r2SCAN meta-GGA run on NaSrAlF6 (Pna21) finished: conduction-band density-of-states effective mass = 0.55 m0, effective conduction band density of states (300 K) = 1e+19 cm^-3, gap to the next-higher conduction band = 0.31 eV, mh = 21 m0, DOS effective mass m*_DOS (holes) = 14 m0, valence-band effective DOS at room temperature = 1.3e+21 cm^-3
r2SCAN meta-GGA run on Sr2Zr2Sb2OF2 (I4/mmm) finished: volume = 21.6 Å3/atom
r2SCAN+rVV10 run on AuSe4S2Cl2 (P-1) finished: net magnetic moment μ = 0.00 μ_B/atom
r2SCAN meta-GGA run on PtPdNi (Cmcm) finished: magnitude of the Ni spin magnetic moment with spin-orbit coupling = 1.07 Bohr magnetons, magnitude of the Pd spin magnetic moment with spin-orbit coupling = 0.25 Bohr magnetons, magnitude of the Pt spin magnetic moment with spin-orbit coupling = 0.36 Bohr magnetons, total spin mag. moment incl. SO coupling = 1.60 μB per formula unit
r2SCAN+rVV10 run on AcK2SbTe4 (P2/m) finished: conduction-band density-of-states effective mass = 0.37 m0, effective conduction band density of states (300 K) = 5.7e+18 cm^-3, gap to the next-higher conduction band = 0.92 eV, mh = 0.97 m0, DOS effective mass m*_DOS (holes) = 1.5 m0, valence-band effective DOS at room temperature = 4.7e+19 cm^-3
r2SCAN+rVV10 run on MnCe3Cs3S8 (R-3m) finished: electron occupation of the 5p subshell per cesium atom = 6.0, centroid of the occupied Cs 5p PDOS (EF = 0) = -8.92 eV, electron occupation of the 5d subshell per cerium atom = 2.0, electron occupation of the 4f subshell per cerium atom = 1.0, centroid of the occupied Ce 4f PDOS (EF = 0) = -1.18 eV, electron occupation of the 3d subshell per manganese atom = 5.3
r2SCAN+rVV10 shifted to the HSE06 gap run on Mg3O(OH)4 (P-3m1) finished: refractive index at 589 nm (E ⊥ c) = 1.59, n (E ∥ c, λ = 589 nm) = 1.62
r2SCAN+rVV10 run on C6H20FeN14O8 (P-1) finished: m*h (6° off [111]) = 36 m0